{"formula": "melt-quenched amorphous InGaZnO₄ (quench rate 3 K/ps)", "case": "H atom (neighbours Zn at 1.82 Å (which has 4 O); nearest O at 2.52 and 2.54 Å) with the most spin in its sphere at interstitial H (charge 0; as H on metal; nearest metals Zn at 1.8 Å, Ga at 2.7 Å, Zn at 2.8 Å, Ga at 3.1 Å and Ga at 3.2 Å)", "xc": "r2SCAN", "remark": "a learned potential made the glass; this form is never the stable one in HSE06", "Ns↑ − Ns↓ in the atom's PAW sphere [electrons]": 0.302}